β-Si3N4 (space group P63/m), Rh interstitial defect, ground-state configuration in each charge state; DD-r2SCAN (remark: not checked against measurements); relaxation volume (charge +1, Fermi level at the valence band top): 3.1 Å³; relaxation volume (charge +1, Fermi level at the conduction band bottom): 5.3 Å³
ZnGaInO4 (space group P2/m), complex of an Al dopant on a Ga site and an Al dopant on a Zn site, Ga and Zn ordered in rows, charge +1, atom: Al with 5 O at 1.82 to 2.06 Å, part of the defect; HSE06 ΔSCF on r2SCAN geometries (remark: such values missed their lab check, which had only other elements); core-level Al 2p binding-energy shift (relative to Al on Ga's site at charge 0): 0.47 eV